monoclinic ZnHg2S3 (zinc mercury sulfide) in No. 9 / HSE06 / volume per atom: 23.7 Å³/atom
trigonal ScPbIO6 in No. 149 / PBEsol / volume per atom: 14.6 Å³/atom
tetragonal BaAlGeF in No. 129 / HSE06 / volume per atom: 22.2 Å³/atom
NiAl4Ga in P4/mmm / r2SCAN / volume per atom: 16.4 Å³/atom